DFT results

Compound & Space group & Case & Theory & Remark & Band gap at the r2SCAN maximum stress [eV] \\
\hline
hexagonal BN & #186 & wurtzite phase, under uniaxial tensile stress in the [2$\bar{1}$$\bar{1}$0] direction & HSE06 on r2SCAN geometries & past the first instability in r2SCAN; on a coarse k-mesh that may miss the band edges & 3.87 \\